{"formula": "Hf(NEtMe)4 adsorbed on Si(100)-(2×1), with one H on each dimer atom", "case": "0.42 intact molecules per nm²", "xc": "r²SCAN+rVV10", "surface deformation energy [eV]": 0.01, "distortion energy of the adsorbate, E_dist,ads [eV]": 0.04, "interaction energy of the strained adsorbate and surface in the distortion/interaction analysis [eV]": -0.76, "non-local dispersion part of the adsorption energy [eV]": -0.60}